DFT results

We ran PBEsol + dilute-defect thermodynamics on lutetium monosilicide in Cmcm, No. 63 (0.2 at% Lu above stoichiometry) (remark: the same calculation in r2SCAN missed its lab check on diffusion in compounds) and found that its effective diffusion activation energy, Lu vacancy mechanism, c direction, 300 °C, including vacancy formation and migration is 6.29 eV, its effective diffusion activation energy, Si vacancy mechanism, c direction, 300 °C, including vacancy formation and migration is 1.26 eV, its E_a = E_f + E_m for diffusion along [001] mediated by Lu antisite-vacancy pairs at 300 °C, effective value is 2.23 eV, its effective E_a of diffusion by the divacancy mechanism at 300 °C, c direction, sum of formation and migration energies is 5.01 eV, its Q_eff (Lu interstitial, ∥ c, 300 °C), formation plus migration is 5.79 eV and its Q_eff (Si interstitial, ∥ c, 300 °C), formation plus migration is 5.98 eV.